Calculated properties

## vacancy of Sn beside an adatom of H in free-standing monolayer 1T-SnS2
r²SCAN+rVV10+SOC results
remark: such values missed their lab check
transition level ε(-/2-) measured from the VBM: 2.65 eV
transition level ε(-/2-) measured down from the CBM: -0.69 eV
absolute (-1/-2) transition level (vacuum level = 0): -4.46 eV

## Cl at the Σ5 (310)[001] symmetric tilt grain boundary in bcc W, most stable site, one solute atom per 0.79 nm²
r2SCAN results
nearest W neighbor distance of the Cl solute: 2.35 Å
Bader partial charge of the Cl impurity atom: -0.80 e
Cl solute Voronoi volume: 17.4 Å3

## amorphous Si2N2O with 1.7 NH2, 3.4 OH and 3.4 NH per nm², Al atom (bonded to 3 C, and to O of the surface) of intact adsorbed AlMe3, coverage 0.85 per nm²
HSE06 ΔSCF on r²SCAN+rVV10 geometries results
remark: its lab check passed, but had no case like this; one small patch, and a learned potential made the glass; the surface is metastable, as it has a lower form; its calibration, in a metal, may not carry over
BE(Al 2p3/2) relative to E_vac of the surface prior to adsorption (single-line experimental calibration): 77.11 eV

## reaction Al(CH3CH(CH2)CH3)2Cl* → Al(CH3CH(CH2)CH3)2* + Cl* on Al/Cu-terminated θ-CuAl2(101)
r²SCAN+rVV10//rev-vdW-DF2 results
remark: the same calculation in rev-vdW-DF2 missed its lab check
ETS − EIS, with the adsorbed reactant as initial state: 0.04 eV
apparent activation barrier, referenced to the gas-phase reactant: -1.70 eV

## hcp Zr (10-16)[1-210] symmetric tilt grain boundary
RPBE results
remark: not checked against measurements
separation work: 2.53 J/m²

## NbSi2 [P6_222], Ni diffusion by exchange with a vacancy, substitutional on the Nb site, paired with V_Nb
PBEsol on r²SCAN geometries results
remark: not checked against measurements
vacancy–solute binding energy, positive for attraction: 0.17 eV

## N_O in amorphous Ga-Zn oxide (Ga:Zn = 1:2), oxygen site, original nearest neighbors: Ga 1.77 Å, Zn 1.90 Å, Zn 1.96 Å
HSE06 results
remark: a learned potential made the glass; not checked against measurements, and a related check on crystals missed; a single hole may be bound too weakly; one site in one model
correlation energy U: 0.12 eV

## HfZrO4 [Pc], complex formed by an Al dopant on a Hf site and a Ta dopant on a Hf site, atomically ordered alloy, global-minimum geometry for each charge state q
r2SCAN results
remark: not checked against measurements
relaxation volume of the defect with charge 0: -6.0 Å3
biaxial strain coefficient of the formation energy, (001) plane, tensile strain positive, charge state q = 0: 86 meV/%
strain derivative of the defect formation energy under uniaxial tension along [100], charge state 0: -16 meV/%

## rutile SnO2, Co dopant on a Sn site, charge +1, spin 1, about C2v symmetry, nucleus: Co with 6 O at 1.81 to 1.99 Å, part of the defect and with the most spin
DD-PBE0 on HSE06 geometries results
remark: not checked against measurements; the ground state is unsure
e²Qq/h (⁵⁹Co): -134 MHz

## 4H-SiC, complex formed by a Sc dopant on a Si site and an interstitial F atom, ground-state structure at each charge state q
HSE06 results
remark: not checked against measurements
transition level ε(0/2-) measured from the VBM: 1.61 eV
shift per unit pressure of the (0/-2) defect level measured from the valence band edge, ET − EV: -5 meV/GPa
linear pressure coefficient of E_CBM − ε(0/-2): 8 meV/GPa

## rhodium adatom on gold (111)
r²SCAN+rVV10 results
remark: functionals disagree on its spin
nearest Au neighbor distance in the transition-state geometry of the most favorable hop: 2.56 Å
zTS − z_top(clean) for the lowest-barrier hop: 1.84 Å
q_Bader at the saddle point of the easiest hop: 0.20 e
adatom local spin magnetic moment, magnitude, by Hirshfeld analysis at the saddle of the minimum-barrier hop: 1.25 Bohr magnetons

## wurtzite GaN [P6_3mc], complex formed by a Ca dopant on a Ga site and a Mg dopant on a Ga site, charge -1, spin 1/2, about Cs symmetry, nucleus: N with 2 Ga at 1.93 Å, 1 Mg at 2.09 Å and 1 Ca at 2.23 Å, with the most spin
r²SCAN on HSE06 geometries results
remark: in a test radical the isotropic part was over 25% off the all-electron value
¹⁴N isotropic hyperfine coupling constant: 46.4 MHz
axial part b of the ¹⁴N hyperfine interaction (A∥ = a_iso + 2b): 34.9 MHz

## Mg substituting for Sc at the Σ11 (113)[1-10] symmetric tilt grain boundary of L1₂ Al3Sc, 0.9 at/nm² of solute
r²SCAN + Landauer transport results
remark: this method missed its lab check on pure metals' clean boundaries; may not be converged
excess specific resistance relative to the clean boundary: -0.080 fΩ m²
specific resistance (resistance × area): 1.65 fΩ m²
electron reflection coefficient R (mean): 48.6 %
G/A (Landauer): 0.2940 ×10¹⁵ S/m²

## amorphous In-Ga-Zn oxide (In:Ga:Zn = 1:3:2), O atom (bonded to 1 Ga and 2 Zn; 3.16 Å from the defect) at an O vacancy (charge 0; the missing O was bonded to 1 In, 1 Ga and 2 Zn; nearest metals In at 1.5 Å, Zn at 1.8 Å, Ga at 2.0 Å, Zn at 2.5 Å and Ga at 3.6 Å)
r2SCAN results
remark: not checked against measurements; a learned potential made the glass; with the core hole its sign may differ
initial-state oxygen 1s core-electron binding energy minus its mean value in the film without defects: -0.67 eV
O 1s BE shift (initial state only, same atom, defective minus pristine): 0.04 eV

## amorphous In-Ga-Zn-O (In:Ga:Zn = 10:1:1), O atom (bonded to 3 In and 1 Ga; 3.26 Å from the defect) at an O vacancy (charge +2; the missing O was bonded to 4 In; nearest metals In at 2.0 Å, In at 2.2 Å, In at 2.3 Å, In at 2.3 Å and Ga at 3.4 Å)
r2SCAN results
remark: such values missed their lab check; a learned potential made the glass
¹⁷O NMR quadrupolar coupling parameter C_Q: -2.16 MHz
asymmetry ηQ of the quadrupole coupling tensor: 0.59

## Ni_4 cluster on monolayer MoTe2, no reaction with the surface
PBEsol results
remark: the same calculation in r2SCAN+rVV10 missed its lab check; an atom lies within the surface; rests on an intact structure that is metastable against reacting with the surface; the flat form isn't level
energy of the heaped or upright form relative to the flat-lying form: 1.12 eV

## amorphous In-Ga oxide (In:Ga = 2:1), In atom (bonded to 6 O; 2.50 Å from the defect) at an O vacancy holding two H (charge +2; as one H on metal and a hydroxyl; the missing O was bonded to 4 In; nearest metals In at 2.1 Å, In at 2.2 Å, In at 2.5 Å, In at 2.6 Å and Ga at 3.6 Å)
r2SCAN results
remark: not checked against measurements; a learned potential made the glass; without the cell's charged background, about 0.2 eV higher per unit of positive charge; with the core hole its sign may differ
initial-state indium 1s core-electron binding energy minus its mean value in the film without defects: 0.34 eV
In 1s BE shift (initial state only, same atom, defective minus pristine): 0.37 eV

## β-phase Si3N4 (10-10) surface with areal densities of 4.5 NH2/nm² and 4.5 NH/nm², band of the twist of NH2 bonded to Hf and Si (mixed with the wag of NH2 bonded to Hf and Si; rock of CH3 bonded to N; one mode per cell) at the reacting site after the step N-H* + Hf(NMe2)4 → N-Hf(NMe2)3* + HNMe2, simulation cell of 1.3 nm²
r²SCAN+rVV10 results
remark: such values missed their lab check in r2SCAN+rVV10; the product may have lower forms
harmonic vibrational frequency: 1079 cm-1
ν̃_harm with H replaced by ²H: 827 cm-1

## zinc-blende GaSb [F-43m], Rh dopant on a Ga site, optimal growth conditions for doping, Rh at -1.27 eV and Ga at -0.26 eV on a chemical-potential scale where the pure elements are 0
r²SCAN+rVV10 with HSE06 band edges results
remark: an unsure finite-size correction; a lower state may be missing; not checked against measurements
defect formation energy at the valence band maximum (q = 0): 2.30 eV
defect formation enthalpy with the Fermi energy at midgap: 2.30 eV

## trimethylsilane (3MS) adsorbed on clean tantalum(110), coverage 0.81 per nm², reacted: split into SiC3H9 (on Ta) and H (on Ta), 1 Si-H bond opened
rev-vdW-DF2 results
remark: the same calculation in r2SCAN+rVV10 missed its lab check; other products may be lower
reactive adsorption energy E_ads vs. gas-phase adsorbate (more negative = stronger binding): -2.04 eV

## MoF5 on Si-precovered (8.9 nm⁻²), Si-terminated Mo3Si(110), A = 1.35 nm²
r²SCAN+rVV10//rev-vdW-DF2 results
remark: the same calculation in rev-vdW-DF2 missed its lab check on clean surfaces; an adsorbed state may be short-lived
adsorption energy difference from the bare surface (positive if weaker): 0.72 eV

## O vacancy near the interface of amorphous Al2O3 on bixbyite In2O3(001), at a depth of 0.0 Å in amorphous Al2O3 from interface 2, with 2 Al and 2 In nearest neighbors
TASK results
remark: one site in one model; a metastable level in HSE06; the defect moves or rebonds away from this site; a nearby site is lower; a lower state of another sort isn't counted; not converged with the cell's size; the same calculation in HSE06 missed its lab check
(+1/0) charge-transition level measured from the valence-band top of bixbyite In2O3: 1.73 eV

## α-Al2O3, interstitial Ni atom, M_tot = 1 μ_B at q = -1, M_tot = 0 μ_B at q = -2
HSE06 results
remark: one charge is never the lowest (negative U); from an extrapolated curve; such values missed their lab check
Franck–Condon shift dFC in charge state -2, from the geometry of charge state -1: 2.09 eV

## monoclinic ZrO2 [P21/c], Ge on Zr's site next to Hf on Zr's site, charge -1, spin 1/2, about C1 symmetry, nucleus: Hf with 7 O at 2.04 to 2.27 Å, part of the defect, 3.06 Å from the atom with the most spin
r²SCAN on HSE06 geometries results
remark: this charge is never the stable one; the isotropic part lacks core polarization
Hf-177 isotropic HFCC: 2.59 MHz
¹⁷⁷Hf anisotropic hyperfine parameter b (A∥ = a + 2b): 0.44 MHz